DFT results

Formula & Symmetry & Functional & Shortest distance between two atoms [Å] \\
\hline
R-niobium pentoxide & C2/m & GGA-PBE & 1.782 \\